Computed values

HfPtCuIn (space group F-43m), (110) surface, 6.8 Å film
functional: hybrid DFT (HSE06)
computed energy band gap: 0.0 eV